Compound	Symmetry	Functional	Result
Sc2Cu3	Cmce, orthorhombic	DFT-r2SCAN	ε″ (interband, 0.5 eV) 103; ε″ (interband, 0.75 eV) 65; ε″ (interband, 1 eV) 46; ε″ (interband, 1.25 eV) 30; ε″ (interband, 1.5 eV) 22; ε″ (interband, 2 eV) 12
Sc2Ru2In	Immm, orthorhombic	DFT-r2SCAN	ε″ (interband, 3 eV) 15; ε″ (interband, 5 eV) 7.8
BaV2As2	I4/mmm, tetragonal	DFT-r2SCAN	ε″ (interband, 0.5 eV) 16; ε″ (interband, 0.75 eV) 13; ε″ (interband, 1 eV) 13; ε″ (interband, 1.25 eV) 10; ε″ (interband, 1.5 eV) 9.7; ε″ (interband, 2 eV) 6.3
HfNi7As2	I4/mmm	DFT-r2SCAN	ε″ (interband, 0.5 eV) 30; ε″ (interband, 0.75 eV) 39; ε″ (interband, 1 eV) 29; ε″ (interband, 1.25 eV) 31; ε″ (interband, 1.5 eV) 41; ε″ (interband, 2 eV) 25
SrMg5Au3	Cmcm, orthorhombic	DFT-r2SCAN	ε″ (interband, 0.5 eV) 102; ε″ (interband, 0.75 eV) 55; ε″ (interband, 1 eV) 33; ε″ (interband, 1.25 eV) 24; ε″ (interband, 1.5 eV) 17; ε″ (interband, 2 eV) 11
β-Ag2Te	P21/c, monoclinic	DFT-r2SCAN	ε″ (interband, 3 eV) 16; ε″ (interband, 5 eV) 8.2
Ca2Pt3As	R-3m, rhombohedral	DFT-r2SCAN	ε″ (interband, 3 eV) 9.0; ε″ (interband, 5 eV) 4.9
Mo3As7	Im-3m, cubic	DFT-r2SCAN	ε″ (interband, 0.5 eV) 62; ε″ (interband, 0.75 eV) 26; ε″ (interband, 1 eV) 11; ε″ (interband, 1.25 eV) 11; ε″ (interband, 1.5 eV) 8.9; ε″ (interband, 2 eV) 14